Within DFT-r2SCAN, Al2 O6 Pb1 Zr1 [R32] is found to have a crystallographic density D_x of 7.122 g cm⁻³, a mean nearest-neighbor separation of 1.972 Å, a cell length a of 5.296 Å, a cell parameter along the c axis of 12.91 Å and a mean bond length between the Zr site and its 3 nearest neighbours of 2.072 Å.

Within DFT (LDA), In2 N1 P1 [P-4m2] is found to have a crystallographic density D_x of 5.839 g cm⁻³, a mean nearest-neighbor separation of 2.275 Å, a cell length a of 3.813 Å, a cell parameter along the c axis of 5.372 Å and a mean bond length between the In site and its 4 nearest neighbours of 2.339 Å.